Simulation summary

With r2SCAN meta-GGA, we obtain for Pd5Zr (No. 12) a bulk modulus K of 181 GPa.

Calculations on Sn2Ho2O7 pyrochlore with r2SCAN meta-GGA yield a bulk modulus K of 191 GPa.